First-principles data

Compound, Space group, Case, Functional, Remark, Substitutional energy [eV]
CaPtSi, P213, "Ga substituting for Si, 1 in 16", DFT-LDA, doubtful: it includes the strain energy of another functional's geometry, 0.63
tetragonal Cu2PdGeSe4, No. 121, "chlorine incorporated on the selenium sublattice, 1 in 16", DFT-LDA, doubtful: it includes the strain energy of another functional's geometry, -0.68
chalcopyrite CuBSe2, -, "germanium incorporated on the copper sublattice, 1 in 10", PET-OMat-S (machine-learned potential), -, 2.34
tetragonal Cs2Rb2OBr2, No. 139, "fluorine incorporated on the oxygen sublattice, 1 in 5", r2SCAN+D3(BJ), doubtful: it includes the strain energy of another functional's geometry, -1.77
ZnTe, F-43m, "Ru substituting for Zn, 1 in 16", HSE06 hybrid DFT, doubtful: it includes the strain energy of another functional's geometry, 2.78
monoclinic ordered K1.5Na0.5CuAs, No. 6, "magnesium incorporated on the sodium sublattice, 1 in 4", HSE06 hybrid DFT, doubtful, 1.19
hexagonal BaAlBO3F2, No. 190, "arsenic incorporated on the oxygen sublattice, 1 in 18", optPBE-vdW, doubtful: it includes the strain energy of another functional's geometry, 8.53
tetragonal Zr4NiGe, No. 97, "tin incorporated on the germanium sublattice, 1 in 4", DFT (PBEsol), -, 1.18
monoclinic LaPd2F8, No. 12, "rhodium incorporated on the palladium sublattice, 1 in 6", r2SCAN+rVV10, "doubtful: the cells may be in different spin or electronic states, so their differences needn't come from the stated change", -1.27
monoclinic CoTeBr, No. 8, "iodine incorporated on the tellurium sublattice, 1 in 12", r2SCAN+rVV10, -, 0.09
tetragonal AuTlS2, No. 127, "silicon incorporated on the thallium sublattice, 1 in 8", DFT (PBEsol), -, 2.45
tetragonal NbVCu2Ge4, No. 99, "molybdenum incorporated on the vanadium sublattice, 1 in 4", DFT (PBEsol), -, 0.36